Within r2SCAN meta-GGA, NbCoSi in P4/nmm is found to have an ε″ (interband, 0.5 eV) of 36, an ε″ (interband, 0.75 eV) of 40, an ε″ (interband, 1 eV) of 41, an ε″ (interband, 1.25 eV) of 38, an ε″ (interband, 1.5 eV) of 37 and an ε″ (interband, 2 eV) of 22.
Within r2SCAN shifted to the HSE06 gap, Sr2La6Cu3IrO16 in C2/m is found to have a long-wavelength limit of the optical refractive index n∞ of 2.33, an electronic dielectric constant of 5.45, a refractive index at a wavelength of 589 nm of 2.70, a birefringence in the long-wavelength limit of 0.290, a birefringence at 589 nm of 0.701 and a direct absorption onset at α = 1 μm⁻¹ of 1.99 eV.
Within r2SCAN+rVV10, NiAu2(CN)8·8H2O in P-1 is found to have an effective mass mn* for electrons 16° away from [1−11] of 1.3 m_e, an effective mass mn* for electrons 21° away from [111] of 2.2 m_e and an effective mass mn* for electrons 21° away from [10−1] of 5.7 m_e.
Sr3Pt7Si2 in R-3m was studied in r2SCAN meta-GGA, where its volume-normalized absorption cross section of a small nanosphere in water (400–700 nm) equals 23 μm²/μm³ and its volume-normalized absorption cross section of a small nanosphere in water (700–1350 nm) equals 4.2 μm²/μm³.
Pd3Pt3In2 in Pmmm was studied in r2SCAN meta-GGA, where its modulus of rigidity (G) equals 51.7 GPa, its E equals 142 GPa, its Poisson's ratio σ equals 0.37, its density ρ equals 14.6 g/cc, its bulk modulus under hydrostatic loading equals 188 GPa and its universal elastic anisotropy index equals 1.2.
Within r2SCAN+rVV10, K2BiPuS4 in P2/m is found to have a potassium 3p occupation number per atom of 6.0, an occupied K 3p band centre relative to the VBM of -14.03 eV, a bismuth 6s occupation number per atom of 2.0, an occupied Bi 6s band centre relative to the VBM of -10.39 eV, a bismuth 6p occupation number per atom of 2.1 and a plutonium 6d occupation number per atom of 2.0.
TiRhIn in P4/mmm was studied in r2SCAN meta-GGA, where its logarithmic volume derivative of the magnetic moment equals 4.32 and its bulk modulus under hydrostatic loading equals 137 GPa.
VMnFe2 in P4/mmm was studied in r2SCAN meta-GGA, where its average volume per atom equals 12.2 Å³/atom.